With HSE06+SOC, we obtain for electrons in clinopyroxene CaZnGe2O6 [C2/c] a Seebeck coefficient at 300 K (doping 1e+18 per cm³) of -361 μV/K, a Seebeck coefficient at 300 K (doping 1e+19 per cm³) of -175 μV/K and a Seebeck coefficient at 300 K (doping 1e+20 per cm³) of -51 μV/K.